Computed values

formula; symmetry; method; V/N [Å³ per atom]
NaCuHgSnS4; I-4; r2SCAN; 24